Compound  System  Theory  Remark  Result
the reaction RhCl(CO)2* → RhCl(CO)* + CO* on Rh(111) precovered with 3.0 Cl per nm²  1.01 nm² cell  r²SCAN+rVV10//rev-vdW-DF2  this method puts whole depositions too far uphill; the slab's lower magnetic state isn't used  reaction energy with each species adsorbed separately -0.49 eV
reaction Ru(CH2CHCH2)2(cod)* + O* → Ru(CH2CHCH2)2* + cyclo[CH(O)CH2CH2CHCHCH2CH2CH]* on Ru(0001)  cod: 1,5-cyclooctadiene  r²SCAN+rVV10//rev-vdW-DF2  this method puts whole depositions too far uphill  reaction energy with each species adsorbed separately -1.90 eV
pristine Mo(110)  reaction [C6H17N2Si]* + HfCl4 → Cl* + [C6H17N2Si]HfCl3* at a full inhibitor layer of bis(dimethylamino)dimethylsilane (bound by SiMe2(NMe2)2 → SiC6H17N2* + ½ H2; 2.0 per nm²), lateral cell area: 1.54 nm²  optB88-vdW//r²SCAN+rVV10  not checked against measurements  reaction energy from the separated reactants to the adsorbed products -0.96 eV
reaction Ta((CH3)3CNH)(NH)* → Ta((CH3)3CNH)N* + H* on N-terminated ε-TaN(10-11)  -  rev-vdW-DF2  this method puts whole depositions too far uphill  reaction energy with each species adsorbed separately -0.81 eV
amorphous SiO2 surface with an OH density of 4.1 nm⁻²  reaction tBuCOOH → O2CtBu* + H* (by O-H scission, opening one of the surface's Si-O bonds; tBuCOOH = pivalic acid), lateral cell area: 1.45 nm²  HSE06-D3(BJ)//r²SCAN+rVV10  not checked against measurements; one patch of a glass that a learned potential made; the slab has a lower form  adsorbed-product state energy with respect to the isolated reactants (with annealing of the surface) -0.73 eV
Ge(001)-(2×1):H (H-capped apart from the reacting sites, first atom dimer-bonded to one P)  reaction Cl* + H* → HCl(g) (recombinative desorption) at neighbouring atoms of two dimers in one row (Ge-Cl and Ge-H), P site unoccupied by H, 2.56 nm² periodic cell  RPBE//r²SCAN+rVV10  not checked against measurements  net reaction energy to the desorbed, separated products 1.54 eV; energy change of reaction up to the adsorbed products 1.54 eV; desorption energy of the gas-phase product 0.00 eV
formation of N(CH3)2* and SiBr2* from SiBr2N(CH3)2* on (021)-oriented C49-TiSi2 with silicon termination (axis convention a < c < b)  -  r²SCAN+rVV10//rev-vdW-DF2  not checked against measurements  reaction energy with each species adsorbed separately -0.50 eV
reaction cyclo[CCCHCHCH]* → CHCHCHCC* on Ni/Si-terminated NiSi(111)  -  RPBE//rev-vdW-DF2  not checked against measurements  reaction energy with each species adsorbed separately 0.99 eV
the reaction O2* → 2 O* on Ir(211)  -  RPBE//rev-vdW-DF2  not checked against measurements  reaction energy with each species adsorbed separately -2.59 eV
bare Cu(111)  reaction SiMe2(nOct)(NMe2) → C12H28NSi* + H* (by C-H scission; SiMe2(nOct)(NMe2) = (dimethylamino)dimethyl(octyl)silane), 1.48 nm² cell  optB88-vdW//r²SCAN+rVV10  not checked against measurements  adsorbed-product state energy with respect to the isolated reactants (with annealing of the surface) -1.06 eV
reaction Ti(N(CH3)2)2Cl2* → Ti(CH3NCH2)(N(CH3)2)Cl2* + H* on N/Ti-terminated TiN(100)  -  rev-vdW-DF2  this method puts whole depositions too far uphill  reaction energy with each species adsorbed separately 1.10 eV
pristine W(110)  reaction Ru(EtCp)(NC4H4) → C11H12NRu* + H* (by C-H scission; Ru(EtCp)(NC4H4) = (ethylcyclopentadienyl)(pyrrolyl)ruthenium), lateral cell area: 1.13 nm²  rev-vdW-DF2//r²SCAN+rVV10  not checked against measurements  reaction energy from the separated reactants to the adsorbed products -4.45 eV
the reaction Ni(CO)* → Ni* + CO* on Ni-terminated δ-Ni2Si(100) (axes b < a < c)  -  optB88-vdW//rev-vdW-DF2  this method puts whole depositions too far uphill  reaction energy with each species adsorbed separately 0.04 eV
the reaction Ti(cyclo[CCHCHCHCH])Cl3* → TiCl3* + cyclo[CCHCHCHCH]* on Al-terminated γ-TiAl(110)  -  r²SCAN+rVV10//rev-vdW-DF2  this method puts whole depositions too far uphill; the energy of spin polarization is rev-vdW-DF2's; the slab's lower magnetic state isn't used  reaction energy with each species adsorbed separately 0.52 eV
bare β-Ga2O3(010)  ligand transfer O* + Hhfac → O-H* + hfac*, which hands hfac to a top Ga atom (originally bonded to 3 O), 1.37 nm² cell  RPBE//r²SCAN+rVV10  not checked against measurements; the surface is metastable, as it has a lower form  reaction energy from the separated reactants to the product -1.42 eV; reaction energy (from the separated reactants to the product, in the surface's lowest form found) -1.09 eV
amorphous Ta2O5 network  reaction Ta-O + H2O → Ta-OH + H-O of one molecule with one Ta-O bond, attack on the Ta of an TaO5 unit at one 1.85 Å bond chosen for a low saddle point, leaving O shared by 2 Ta with a bridging angle of 134°  r²SCAN+rVV10  this method missed its lab check on reaction energies; a learned potential made the glass; other bonds change too; the search is unsure in glasses with a metal; the attacked bond doesn't fully break  ΔE_rxn (vs. free molecule + empty glass, negative = favourable) -0.90 eV
OSG (SiCOH) with two methyl groups per three Si atoms (modeled as Si27C18O45H54)  reaction Si-O + HCl → Si-Cl + H-O of one molecule with one Si-O bond, attack on Si bonded to 3 O and 1 C, cleaving one 1.63 Å bond to O that bridges 2 Si at 140°, site chosen for low TS energy  rev-vdW-DF2 on r²SCAN+rVV10 geometries  the same calculation in r2SCAN+rVV10 missed its lab check on reaction energies; the glass is a bond-switching model  ΔE_rxn (vs. free molecule + empty glass, negative = favourable) -0.21 eV
reaction Mo(cyclo[CCHCHCHCHCH])(C6H6)* → Mo(C6H6)* + cyclo[CCHCHCHCHCH]* on Mo/N-terminated β-Mo2N(001)  -  r²SCAN+rVV10//rev-vdW-DF2  this method puts whole depositions too far uphill  reaction energy with each species adsorbed separately 0.92 eV
loss of one H atom from adsorbed CH3CH2C(O)CHCHCHCH to the Co(0001) surface, leaving CH3CH2C(O)CCHCHCH* and H*  -  r²SCAN+rVV10//rev-vdW-DF2  not checked against measurements  reaction energy with each species adsorbed separately -0.18 eV
Si(111), with one H on each top Si atom  etch step (*Si)SiCl3 → *SiCl + SiCl2(g) (SiCl2 leaving), 1.15 nm² cell  ωB97M-V//r²SCAN+rVV10  not checked against measurements  ΔE to the adsorbed final state, prior to desorption 1.50 eV
surface decomposition of WO2I* to WOI* + O* on the Si termination of tetragonal-phase WSi2(112)  -  optB88-vdW//rev-vdW-DF2  this method puts whole depositions too far uphill; the surface itself rearranges  reaction energy with each species adsorbed separately 0.09 eV
surface reaction CHCCH(a) → CHC(a) + CH(a) over Si-terminated IrSi(011) (axes b < a < c)  -  rev-vdW-DF2  not checked against measurements  reaction energy with each species adsorbed separately 0.93 eV